Simulation summary

Pd2BiPo [P-6m2]; G0W0 from r²SCAN; excited-electron lifetime at 2 eV from one-shot GW 8.1 fs; G0W0 electron inelastic scattering length at 2 eV 6.5 nm; G0W0 electron inelastic scattering length at 5 eV 2.2 nm; inelastic lifetime τ of 2 eV holes in the G0W0 approximation 9.0 fs; G0W0 hole inelastic mean free path at 2 eV 2.3 nm
Be2Co [I4/mmm]; G0W0 from r²SCAN; excited-electron lifetime at 2 eV from one-shot GW 5.6 fs; G0W0 electron inelastic scattering length at 2 eV 4.2 nm; G0W0 electron inelastic scattering length at 5 eV 1.6 nm; inelastic lifetime τ of 2 eV holes in the G0W0 approximation 3.0 fs; G0W0 hole inelastic mean free path at 2 eV 0.7 nm
Sc3As2S [P-3m1]; G0W0 from r²SCAN; excited-electron lifetime at 2 eV from one-shot GW 3.8 fs; G0W0 electron inelastic scattering length at 2 eV 0.93 nm; G0W0 electron inelastic scattering length at 5 eV 0.6 nm; inelastic lifetime τ of 2 eV holes in the G0W0 approximation 18.2 fs; G0W0 hole inelastic mean free path at 2 eV 6.9 nm
CrCsN2 [Fd-3m]; G0W0 from r²SCAN; excited-electron lifetime at 2 eV from one-shot GW 2.72 fs; G0W0 electron inelastic scattering length at 2 eV 0.8 nm; G0W0 electron inelastic scattering length at 5 eV 0.8 nm; inelastic lifetime τ of 2 eV holes in the G0W0 approximation 5.7 fs; G0W0 hole inelastic mean free path at 2 eV 2.2 nm
Sc3SiN [Cmcm], start: r²SCAN; G0W0 from r²SCAN; excited-electron lifetime at 2 eV from one-shot GW 3.6 fs; G0W0 electron inelastic scattering length at 2 eV 1.0 nm; inelastic lifetime τ of 2 eV holes in the G0W0 approximation 6.0 fs; G0W0 hole inelastic mean free path at 2 eV 1.2 nm; G0W0 electron inelastic scattering length at 5 eV 0.2 nm
Pd2Rh3 [R-3m]; G0W0 from r²SCAN; excited-electron lifetime at 2 eV from one-shot GW 4.1 fs; G0W0 electron inelastic scattering length at 2 eV 5.7 nm; G0W0 electron inelastic scattering length at 5 eV 2.7 nm; inelastic lifetime τ of 2 eV holes in the G0W0 approximation 2.3 fs; G0W0 hole inelastic mean free path at 2 eV 1.1 nm
Ti3B4 [Immm]; G0W0 from r²SCAN; excited-electron lifetime at 2 eV from one-shot GW 8.5 fs; G0W0 electron inelastic scattering length at 2 eV 3.6 nm; G0W0 electron inelastic scattering length at 5 eV 0.5 nm; inelastic lifetime τ of 2 eV holes in the G0W0 approximation 7.5 fs; G0W0 hole inelastic mean free path at 2 eV 2.2 nm
Au2Nb3 [I4/mmm]; G0W0 from r²SCAN; excited-electron lifetime at 2 eV from one-shot GW 6.7 fs; G0W0 electron inelastic scattering length at 2 eV 1.9 nm; G0W0 electron inelastic scattering length at 5 eV 0.78 nm; inelastic lifetime τ of 2 eV holes in the G0W0 approximation 4.9 fs; G0W0 hole inelastic mean free path at 2 eV 1.6 nm
Pd4Ge [P-421c], start: r²SCAN; G0W0 from r²SCAN; excited-electron lifetime at 2 eV from one-shot GW 7.3 fs; G0W0 electron inelastic scattering length at 2 eV 3.5 nm; inelastic lifetime τ of 2 eV holes in the G0W0 approximation 3.0 fs; G0W0 hole inelastic mean free path at 2 eV 0.4 nm; G0W0 electron inelastic scattering length at 5 eV 1.4 nm
Ti6Si2B [P-62m]; G0W0 from r²SCAN; excited-electron lifetime at 2 eV from one-shot GW 5.2 fs; G0W0 electron inelastic scattering length at 2 eV 0.9 nm; G0W0 electron inelastic scattering length at 5 eV 0.3 nm; inelastic lifetime τ of 2 eV holes in the G0W0 approximation 4.2 fs; G0W0 hole inelastic mean free path at 2 eV 0.7 nm
In2Sr4N [I4_1/amd]; G0W0 from r²SCAN; excited-electron lifetime at 2 eV from one-shot GW 6.4 fs; G0W0 electron inelastic scattering length at 2 eV 1.8 nm; G0W0 electron inelastic scattering length at 5 eV 0.4 nm; inelastic lifetime τ of 2 eV holes in the G0W0 approximation 3.7 fs; G0W0 hole inelastic mean free path at 2 eV 1.0 nm
ScGe [Cmcm]; G0W0 from r²SCAN; excited-electron lifetime at 2 eV from one-shot GW 6.5 fs; G0W0 electron inelastic scattering length at 2 eV 2.5 nm; G0W0 electron inelastic scattering length at 5 eV 0.5 nm; inelastic lifetime τ of 2 eV holes in the G0W0 approximation 7.8 fs; G0W0 hole inelastic mean free path at 2 eV 3.0 nm